{"formula": "α-cristobalite SiO2(101) with 4.9 single silanols per nm²", "case": "band of the torsion of OH bonded to Si (one mode per cell) at the reacting site before the step O-HfI3* + H2S → O-HfI2(SH)* + HI (earlier: HfI4 binds at O-H and loses I as HI), 1.6 nm² cell", "xc": "r2SCAN+rVV10", "remark": "such values missed their lab check in r2SCAN+rVV10", "harm. freq. [cm-1]": 458, "ν̃_harm with H replaced by ²H [cm-1]": 328}
{"formula": "amorphous InGaZnO4 with 6.9 OH per nm²", "case": "band of the torsion of OH bonded to Ga (one mode per cell) at the reacting site after the step O-HfCl3* + H2O → O-HfCl2(OH)* + HCl (earlier: HfCl4 binds at O-H and loses Cl as HCl), 1.2 nm² cell", "xc": "r2SCAN+rVV10", "remark": "such values missed their lab check in r2SCAN+rVV10; one small patch, and a learned potential made the glass; other bonds also changed, which the equation doesn't show; the product may have lower forms", "harm. freq. [cm-1]": 475, "ν̃_harm with H replaced by ²H [cm-1]": 347}
{"formula": "hydroxylated m-HfO₂(1̄11) (2.3 terminal OH and 2.3 μ-OH per nm²)", "case": "band of the O-H stretch of hydrogen-bonded OH bonded to two Hf (the 3rd highest in wavenumber of 3 such; one mode per cell) at the reacting site after the step O-H* + TaCl5 → O-TaCl4* + HCl, 1.3 nm² cell", "xc": "PBEsol", "remark": "such values missed their lab check in r2SCAN+rVV10; the product may have lower forms", "harm. freq. [cm-1]": 2584}
{"formula": "amorphous Si3N4 with 4.3 NH2 and 4.3 NH per nm²", "case": "band of the rock of NH2 bonded to Si (mixed with the wag of NH2 bonded to Hf and Si; the higher in wavenumber of 2 such; one mode per cell) at the reacting site after the step N-H* + HfCl4 → N-HfCl3* + HCl, 1.2 nm² cell", "xc": "r2SCAN+rVV10", "remark": "such values missed their lab check in r2SCAN+rVV10; one small patch, and a learned potential made the glass; the product may have lower forms", "harm. freq. [cm-1]": 884}